Formula & Case & Theory & C-Al distance at the transition state (a bond that the reaction forms) [Å] & Al-F distance at the transition state (a bond that the reaction forms) [Å] & Al-C distance at the transition state (a bond that the reaction breaks) [Å] & F-Al distance at the transition state (a bond that the reaction breaks) [Å] & Lower bound on the transition state's imaginary frequency [cm-1] \\
\hline
α-AlF3(01-12) at its fivefold site & ligand transfer F* + Al(CH3)3 → CH3* + AlF(CH3)2, which hands CH3 to a top Al atom (originally bonded to 5 F; already with 1 CH3 in place of as many F), 1.92 nm² cell & r²SCAN+rVV10 & 2.15 & 2.24 & 2.16 & 2.15 & 122 \\